{"compound": "Y₂NiCu₃Ge₄", "space_group": "P-4m2, No. 115", "method": "r²SCAN", "ρλ figure of merit along the worst transport axis [×10⁻¹⁶ Ω m²]": 18.7}